DFT results

Task: estimate the DFT-r2SCAN result for Li2Cd5O5 (space group C2/m).
Answer: mean Bader atomic volume of lithium 3.2 Å^3, mean Bader atomic volume of cadmium 16.9 Å^3 and mean Bader atomic volume of oxygen 13.9 Å^3

Task: estimate the DFT-r2SCAN result for IrAsS (space group Pca2$_1$, No. 29).
Answer: mean atoms-in-molecules (AIM) charge on Ir 0.12 e, mean atoms-in-molecules (AIM) charge on As 0.38 e and mean atoms-in-molecules (AIM) charge on S -0.49 e